Simulation summary

crystal  space group  system  theory  result  measured
C3 Ge1 Si1  Imm2  at 2.5 GPa  PBEsol  density of states within about 0.2 eV of the Fermi level 0.080 states/eV per atom  -
Mn2 Zr1  Fd-3m  -  LDA  net moment 0.41 μB per atom  -
dicobalt nitride  P-31m  -  r2SCAN  lattice constant a 4.675 Å; lattice constant c 4.221 Å; density 8.223 g/cm³; mean distance to the nearest neighbour 1.882 Å  Co2N (Pnnm): density 7.66 g/cm³ (X-ray density)
Ag1 Br1 Cu1 I1  P3m1  -  LAK  computed smallest direct gap 1.166 eV  -
MgCu2SiSSe3  Cm  -0.8% biaxial strain in the (001) plane  PBEsol  mean electron mass 0.14 electron masses  -
Cl6 In1 Mg1 V1  P312  -  vdW-DF2  net moment 0.22 μB per atom  -
C4 Si1 Ta2 Ti1  R3m  -  r2SCAN  lattice constant a 3.074 Å; lattice constant c 30.22 Å; density 9.789 g/cm³; mean distance to the nearest neighbour 2.135 Å  -
Nb3Ag  Pm-3n  -  HSE06  computed band gap 0.00 eV  Nb3Ag (phase not stated): band gap 0 eV (a metal, no gap)